DFT results

At the HSE06 level, Ca2Au2Cu (Immm) shows a theoretical bandgap energy of 0.0 eV.
According to evGW0@r²SCAN, MgZn3S2Te2 (Pm) has a theoretical bandgap energy of 2.2 eV.
According to LDA, the (100) facet of AgSnBi (I4mm) (8.4 Å thick layer) has a theoretical bandgap energy of 0.0 eV.
According to r2SCAN, the (110) surface of Hf5Mn4Ru (P4/mmm) (8.9 Å film) has a theoretical bandgap energy of 0.0 eV.